When L10 NiFe is calculated with DFT (PBEsol), the electronic density of states near the Fermi level (within about 0.2 eV) is 0.612 states/eV per atom, the mean magnitude of the group velocity on the Fermi surface is 4.768 10⁵ m/s, the electron spin polarization in an energy window around E$_F$ is -41.63 %, the maximum site-projected spin moment is 2.630 Bohr magnetons, the free-carrier plasma energy averaged over all directions is 6.519 eV and the basal-plane Drude plasma energy ħω_p is 6.587 eV. When Fe0.5Ni0.5 (alloy, Fm-3m) is measured, the ordered moment is 2.6 μB (for Fe, neutron diffraction and magnetometry).